Q: What does r²SCAN give for the (331) Pa2Co6B surface in Fm-3m?
A: The specific surface energy is 2.17 J m⁻².

Q: What does r²SCAN give for the (012) Sr2CuGeSi2 surface in Fmmm?
A: The specific surface energy is 0.92 J m⁻².

Task: estimate the r²SCAN result for the (210) Zr3P surface in P42/n.
Answer: specific surface energy 1.93 J m⁻²

Q: What does r²SCAN give for the (111) Ag2S3 surface in C2/c?
A: The specific surface energy is 0.22 J m⁻².

Task: estimate the r²SCAN result for the (001) surface of Sr2AgAl3 in Cm.
Answer: specific surface energy 0.54 J m⁻²

Task: estimate the r²SCAN result for the (3-1-21) Fe10Al6B surface in P-31m.
Answer: specific surface energy 1.92 J m⁻²

Q: What does r²SCAN give for a (105)-oriented surface of NbAs (niobium arsenide) in I41md?
A: The specific surface energy is 1.99 J m⁻².

Task: estimate the r2SCAN+rVV10 result for the (171) surface of Hf2CuGe4 in Cmcm.
Answer: specific surface energy 1.66 J m⁻²

Q: What does r2SCAN+rVV10 give for the (021) monazite-type strontium selenate surface?
A: The specific surface energy is 0.59 J m⁻².

Task: estimate the r2SCAN+rVV10 result for the (20-1) LaAgZnAs2 surface in P2/m.
Answer: specific surface energy 0.65 J m⁻²

Q: What does r²SCAN give for the (110) Pd2Sb surface in Cmc21?
A: The specific surface energy is 0.95 J m⁻².

Q: What does PBEsol give for the (100) CdBeS2 surface in Pna21?
A: The specific surface energy is 0.49 J m⁻².

Task: estimate the r²SCAN result for the (310) Ta2CrB2 surface in P4/mbm (NM calculation).
Answer: specific surface energy 3.93 J m⁻²

Task: estimate the r²SCAN result for the (111) CrB-type HfAl surface.
Answer: specific surface energy 1.85 J m⁻²

Q: What does r²SCAN give for the (11-20) HfMnGe surface in P-62m?
A: The specific surface energy is 2.08 J m⁻².

Task: estimate the r²SCAN result for the (100) surface of TaRuSb in F-43m.
Answer: specific surface energy 2.29 J m⁻²